Calculated properties

With r2SCAN with a full core hole, we obtain for an O atom (of a hydroxyl; neighbours Zn at 1.90 Å (which has 4 O), Zn at 1.95 Å (4 O), Zn at 2.03 Å (5 O); H at 1.032 Å; 1.03 Å from the defect) at interstitial H (charge +1; as a hydroxyl; nearest metals Zn at 2.3 Å, Zn at 2.4 Å, Zn at 2.5 Å, Ga at 2.6 Å and In at 2.9 Å) in a-InGaZnO4 (cooling rate 3 K/ps) (broadened by 1 eV, energy scale aligned to the experimental peak of ZnO) (remark: not checked against measurements; a learned potential made the glass; includes a lasting rearrangement of the glass) a peak cross-section of the O K-edge absorption (1st of 4 peaks) of 1.18 Mb, a peak cross-section of the O K-edge absorption (2nd of 4 peaks) of 1.20 Mb, a peak cross-section of the O K-edge absorption (3rd of 4 peaks) of 1.18 Mb and a peak cross-section of the O K-edge absorption (4th of 4 peaks) of 0.40 Mb.